Formula & System & Method & Remark & Thermodynamically stable charge state with EF at the 4H-SiC valence band maximum [e] & Most stable charge state when EF lies at the CBM of 4H-SiC [e] \\
\hline
interstitial C near the interface of nitrided SiO2 on the polar faces of 4H-SiC & 1.2 Å into the amorphous SiO2 from interface 1, the Si face, (0001), of 4H-SiC against nitrided SiO2, bonded to 1 C + 1 H at charge +2, bonded to 1 C + 1 H + 2 Si at charge -2 & HISS & one site in one model; shallow levels aren't counted; the defect moves or rebonds away from this site & 2 & -2 \\
O at an interstitial site near the interface between (0001)-oriented 4H-SiC and its Al2O3 overlayer & 0.4 Å into the amorphous Al2O3 from interface 2, the C face, (000-1), of 4H-SiC against Al2O3, bonded to 3 Si at charge +2, bonded to 2 Al + 1 C at charge -2 & DFT-HSE06 & one site in one model; shallow levels aren't counted; includes a wider rearrangement of the stack; the defect moves or rebonds away from this site; its depth differs with its charge & 2 & -2 \\